Simulation summary

At the r2SCAN meta-GGA level, SrAg5Cd (I-4m2) shows a density of 8.411 g/cm³, a mean distance to the nearest neighbour of 2.843 Å, a lattice constant a of 7.256 Å, a lattice constant c of 5.545 Å and a mean distance from the Cd site to its 10 nearest neighbours of 2.934 Å.

At the HSE06 hybrid DFT level, TiSnO4 (I-4m2) shows a density of 5.088 g/cm³, a mean distance to the nearest neighbour of 1.980 Å, a lattice constant a of 3.840 Å, a lattice constant c of 10.21 Å and a mean distance from the Sn site to its 6 nearest neighbours of 2.040 Å.

At the r2SCAN meta-GGA level, ordered In0.75Al0.25Sb0.25As0.75 (Cm) shows a density of 5.227 g/cm³, a mean distance to the nearest neighbour of 2.582 Å, a lattice constant a of 14.32 Å, a lattice constant b of 4.314 Å, a lattice constant c of 7.502 Å and a β of the conventional cell of 100.2 °.

At the r2SCAN meta-GGA level, ZnIn6SiN8 (P-42m) shows a density of 6.559 g/cm³, a mean distance to the nearest neighbour of 2.000 Å, a lattice constant a of 4.836 Å, a lattice constant c of 9.684 Å and a mean distance from the In site to its 4 nearest neighbours of 2.161 Å.

At the DFT (PBEsol) level, FeBe3 (P4/mmm) (remark: not the ground state) shows a density of 4.170 g/cm³, a mean distance to the nearest neighbour of 2.253 Å, a lattice constant a of 3.186 Å, a lattice constant c of 3.252 Å and a mean distance from the Be site to its 12 nearest neighbours of 2.268 Å.

At the r2SCAN meta-GGA level, Ge4S5O3 (P1) shows a density of 3.307 g/cm³, a mean distance to the nearest neighbour of 1.948 Å, a lattice constant a of 5.679 Å, a lattice constant b of 5.755 Å, a lattice constant c of 7.690 Å and a mean distance from S to its 2 nearest neighbours of 2.215 Å.

According to r2SCAN meta-GGA, B2Ga2Al3Sb7 (R3m) has a density of 4.974 g/cm³, a mean distance to the nearest neighbour of 2.503 Å, a lattice constant a of 4.178 Å, a lattice constant c of 72.49 Å and a mean distance from the Sb site to its first shell of neighbours of 2.561 Å.

At the r2SCAN meta-GGA level, AlW2C2 (Immm) shows a density of 12.13 g/cm³, a mean distance to the nearest neighbour of 2.079 Å, a lattice constant a of 2.930 Å, a lattice constant b of 4.167 Å, a lattice constant c of 9.386 Å and a mean distance from the Al site to its 4 nearest neighbours of 2.072 Å.